Computed values

harmonic transition-state theory on r²SCAN+rVV10//rev-vdW-DF2 run on reaction Mo(PhEt)2* → Mo(PhEt)* + PhEt* on Mo(110) precovered with 4.6 H per nm², 1.75 nm² cell, PhEt: ethylbenzene (remark: the same calculation in rev-vdW-DF2 missed its lab check on clean surfaces' barriers; the path may rise further; only an estimate, as no saddle converged; may be too fast, as any rise to the separated fragments isn't counted) finished: log10 of the forward rate constant in s⁻¹ at 200 °C = 1.4, log10 of the forward rate constant in s⁻¹ at 300 °C = 3.2, log10 of the forward rate constant in s⁻¹ at 400 °C = 4.5
harmonic transition-state theory on rev-vdW-DF2 run on the reaction AlH2* → AlH* + H* on Ru(0001) (remark: this method missed its lab check on barriers) finished: log10 of the forward rate constant in s⁻¹ at 200 °C = 13.0, log10 of the forward rate constant in s⁻¹ at 300 °C = 13.1, log10 of the forward rate constant in s⁻¹ at 400 °C = 13.1, log10 of the reverse rate constant in s⁻¹ at 300 °C, per site at unit coverages = 12.2